- orthorhombic Sr$_{2}$MgBiSb (Cmc2$_{1}$): r2SCAN+rVV10 shifted to the HSE06 gap refractive index at long wavelengths 3.03, electronic permittivity 9.17, refractive index at 589 nm 3.85, birefringence at long wavelengths 0.010, birefringence at 589 nm 0.083, onset of direct absorption at 1 per μm 1.61 eV
- monoclinic CsLiTlCl$_{3}$ (P2$_{1}$/m): r2SCAN+rVV10 shifted to the HSE06 gap refractive index at long wavelengths 1.70, electronic permittivity 2.90, refractive index at 589 nm 1.74, birefringence at long wavelengths 0.029, birefringence at 589 nm 0.034, Abbe number 30
- orthorhombic NaInOS (Pmc2$_{1}$): r2SCAN shifted to the HSE06 gap refractive index at long wavelengths 1.93, electronic permittivity 3.74, refractive index at 589 nm 2.01, birefringence at long wavelengths 0.135, birefringence at 589 nm 0.158, Abbe number 15
- NaBaCrCl6 (P312): r2SCAN+U+rVV10 shifted to the HSE06 gap refractive index at long wavelengths 1.74, electronic permittivity 3.02, refractive index at 589 nm 1.77, birefringence at long wavelengths 0.003, birefringence at 589 nm 0.004, Abbe number 29
- triclinic LiPd(IO$_{3}$)$_{4}$ (P-1): r2SCAN+rVV10 shifted to the HSE06 gap refractive index at long wavelengths 2.21, electronic permittivity 4.89, refractive index at 589 nm 2.34, birefringence at long wavelengths 0.190, birefringence at 589 nm 0.222, onset of direct absorption at 1 per μm 2.39 eV
- monoclinic Ba$_{2}$LaAg$_{5}$S$_{6}$ (C2/m): r2SCAN shifted to the HSE06 gap refractive index at long wavelengths 2.50, electronic permittivity 6.23, refractive index at 589 nm 2.69, birefringence at long wavelengths 0.072, birefringence at 589 nm 0.071, onset of direct absorption at 1 per μm 2.47 eV
- monoclinic SrCaTi$_{2}$Ge$_{2}$O$_{10}$ (P2$_{1}$): r2SCAN shifted to the HSE06 gap refractive index at long wavelengths 1.97, electronic permittivity 3.88, refractive index at 589 nm 2.02, birefringence at long wavelengths 0.146, birefringence at 589 nm 0.169, Abbe number 27
- cubic Rb$_{2}$TlRhF$_{6}$ (Fm-3m): r2SCAN shifted to the HSE06 gap refractive index at long wavelengths 1.67, electronic permittivity 2.80, refractive index at 589 nm 1.71, Abbe number 28, onset of direct absorption at 1 per μm 4.41 eV, calculated onset above band gap 0.03 eV
- trigonal KGaUBr$_{6}$ (P-31c): r2SCAN+U shifted to the HSE06 gap refractive index at long wavelengths 1.83, electronic permittivity 3.34, refractive index at 589 nm 1.89, birefringence at long wavelengths 0.062, birefringence at 589 nm 0.085, onset of direct absorption at 1 per μm 2.64 eV
- orthorhombic CsMgMoF$_{6}$ (Imma): r2SCAN+U shifted to the HSE06 gap refractive index at long wavelengths 1.52, electronic permittivity 2.31, refractive index at 589 nm 1.53, birefringence at long wavelengths 0.012, birefringence at 589 nm 0.012, Abbe number 63
- tetragonal Na$_{5}$TbMo$_{4}$O$_{16}$ (I4$_{1}$/a): r2SCAN shifted to the HSE06 gap refractive index at long wavelengths 1.90, electronic permittivity 3.61, refractive index at 589 nm 1.94, birefringence at long wavelengths 0.003, birefringence at 589 nm 0.004, Abbe number 30
- C32H24N6O2 (P-1): r2SCAN+rVV10 shifted to the HSE06 gap refractive index at long wavelengths 1.88, electronic permittivity 3.52, refractive index at 589 nm 1.95, birefringence at long wavelengths 0.516, birefringence at 589 nm 0.602, Abbe number 15
- monoclinic K$_{2}$Y$_{2}$ZrS$_{6}$ (C2/m): r2SCAN+rVV10 shifted to the HSE06 gap refractive index at long wavelengths 2.24, electronic permittivity 5.00, refractive index at 589 nm 2.38, birefringence at long wavelengths 0.169, birefringence at 589 nm 0.227, Abbe number 11
- monoclinic Cr$_{3}$(PO$_{4}$)$_{2}$ (P2$_{1}$/c): r2SCAN+U shifted to the HSE06 gap refractive index at long wavelengths 1.74, electronic permittivity 3.02, refractive index at 589 nm 1.76, birefringence at long wavelengths 0.044, birefringence at 589 nm 0.047, Abbe number 45
- monoclinic Sr$_{6}$P$_{2}$NCl$_{3}$ (C2/m): r2SCAN+rVV10 shifted to the HSE06 gap refractive index at long wavelengths 2.19, electronic permittivity 4.80, refractive index at 589 nm 2.40, birefringence at long wavelengths 0.034, birefringence at 589 nm 0.090, onset of direct absorption at 1 per μm 2.49 eV
- Cd(N2H5)2(SO4)2 (P-1): r2SCAN+rVV10 shifted to the HSE06 gap refractive index at long wavelengths 1.61, electronic permittivity 2.60, refractive index at 589 nm 1.62, birefringence at long wavelengths 0.014, birefringence at 589 nm 0.015, Abbe number 78
- monoclinic Ac$_{2}$HgO$_{4}$ (C2/m): r2SCAN shifted to the HSE06 gap refractive index at long wavelengths 1.99, electronic permittivity 3.98, refractive index at 589 nm 2.04, birefringence at long wavelengths 0.135, birefringence at 589 nm 0.145, Abbe number 29
- tetragonal FeSb$_{2}$O$_{4}$ (P4$_{2}$/m): r2SCAN+U shifted to the HSE06 gap refractive index at long wavelengths 2.15, electronic permittivity 4.63, refractive index at 589 nm 2.27, birefringence at long wavelengths 0.053, birefringence at 589 nm 0.079, onset of direct absorption at 1 per μm 2.63 eV
- trigonal Bi$_{2}$Sn$_{2}$Se$_{5}$ (P-3m1): r2SCAN shifted to the HSE06 gap+SOC refractive index at long wavelengths 5.73, electronic permittivity 32.9, refractive index at 589 nm 5.12, birefringence at long wavelengths 0.593, birefringence at 589 nm 0.529, onset of direct absorption at 1 per μm 0.31 eV
- monoclinic CaCuO$_{2}$ (P2$_{1}$/m): r2SCAN shifted to the HSE06 gap refractive index at long wavelengths 2.26, electronic permittivity 5.09, refractive index at 589 nm 2.48, birefringence at long wavelengths 0.949, birefringence at 589 nm 1.356, onset of direct absorption at 1 per μm 3.19 eV
- monoclinic ZnSe$_{2}$O$_{5}$ (C2/c): r2SCAN shifted to the HSE06 gap refractive index at long wavelengths 1.96, electronic permittivity 3.85, refractive index at 589 nm 2.01, birefringence at long wavelengths 0.236, birefringence at 589 nm 0.266, Abbe number 28
- trigonal CsRbCeBr$_{6}$ (P-31c): r2SCAN+rVV10 shifted to the HSE06 gap refractive index at long wavelengths 1.75, electronic permittivity 3.07, refractive index at 589 nm 1.85, birefringence at long wavelengths 0.008, birefringence at 589 nm 0.003, onset of direct absorption at 1 per μm 2.80 eV
- CsK2UF8 (No. 139): r2SCAN+U shifted to the HSE06 gap refractive index at long wavelengths 1.51, electronic permittivity 2.27, refractive index at 589 nm 1.52, birefringence at long wavelengths 0.004, birefringence at 589 nm 0.005, Abbe number 53
- tetragonal Ba$_{8}$AuP$_{5}$ (I-4): r2SCAN+rVV10 shifted to the HSE06 gap refractive index at long wavelengths 3.08, electronic permittivity 9.46, refractive index at 589 nm 3.87, birefringence at long wavelengths 0.211, birefringence at 589 nm 0.269, onset of direct absorption at 1 per μm 1.57 eV
- tetragonal Na$_{2}$La$_{2}$Ti$_{3}$O$_{10}$ (I4/mmm): r2SCAN shifted to the HSE06 gap refractive index at long wavelengths 2.10, electronic permittivity 4.42, refractive index at 589 nm 2.16, birefringence at long wavelengths 0.039, birefringence at 589 nm 0.036, Abbe number 27
- C6H8ClNO3 (P21/c): r2SCAN+rVV10 shifted to the HSE06 gap refractive index at long wavelengths 1.70, electronic permittivity 2.90, refractive index at 589 nm 1.74, birefringence at long wavelengths 0.162, birefringence at 589 nm 0.183, Abbe number 25
- monoclinic C$_{8}$H$_{16}$Cl$_{2}$N$_{4}$O$_{2}$ (P2$_{1}$): r2SCAN+rVV10 shifted to the HSE06 gap refractive index at long wavelengths 1.66, electronic permittivity 2.77, refractive index at 589 nm 1.68, birefringence at long wavelengths 0.122, birefringence at 589 nm 0.131, Abbe number 47
- trigonal Cs$_{2}$DyErSe$_{4}$ (P-3m1): r2SCAN+rVV10 shifted to the HSE06 gap refractive index at long wavelengths 2.28, electronic permittivity 5.21, refractive index at 589 nm 2.42, birefringence at long wavelengths 0.061, birefringence at 589 nm 0.085, Abbe number 12
- cubic TiCrRuAl (F-43m): r2SCAN shifted to the HSE06 gap refractive index at long wavelengths 5.14, electronic permittivity 26.4, refractive index at 589 nm 4.98, onset of direct absorption at 1 per μm 0.69 eV, calculated onset above band gap 0.03 eV, onset of direct absorption at 10 per μm 1.38 eV
- Cu3FeO6 (Cmmm): r2SCAN+U shifted to the HSE06 gap refractive index at long wavelengths 3.24, electronic permittivity 10.5, refractive index at 589 nm 4.55, birefringence at long wavelengths 0.436, birefringence at 589 nm 0.678, onset of direct absorption at 1 per μm 1.95 eV
- orthorhombic Sr(BF$_{4}$)Br (Pmn2$_{1}$): r2SCAN shifted to the HSE06 gap refractive index at long wavelengths 1.60, electronic permittivity 2.56, refractive index at 589 nm 1.62, birefringence at long wavelengths 0.026, birefringence at 589 nm 0.029, Abbe number 52
- monoclinic Mg(BF$_{4}$)F (C2/c): r2SCAN shifted to the HSE06 gap refractive index at long wavelengths 1.33, electronic permittivity 1.78, refractive index at 589 nm 1.34, birefringence at long wavelengths 0.004, birefringence at 589 nm 0.004, Abbe number 150